Simulation summary

Crystal  Theory  Remark  Energy of dissociation at 0 K [eV]
gas-phase dissociation ZrCpBr⁻ → ZrBr + Cp⁻  ωB97M-V//ωB97X-D3(BJ)  not checked against measurements; a ground state's spin is unsure  3.97